compound & system & theory & remark & chlorine–germanium bond length [Å] & Cl(surface)-Ga(adsorbate) bond distance [Å] \\
\hline
Si$_{0.5}$Ge$_{0.5}$(100)-(2×1) with the dangling bond of every dimer atom saturated by one Cl & surface Cl atom (bonded to Ge, and to Ga of the adsorbate; 0.1 Å above the adsorbate-free surface's top heavy atom) beside reacted GaEt3 (split into C4H10ClGa (with Cl from the slab, on Cl) and C2H5 (on Ge)), coverage 0.82 per nm² & r²SCAN+rVV10 & one random arrangement of the alloy; other products may be lower & 2.26 & 2.53 \\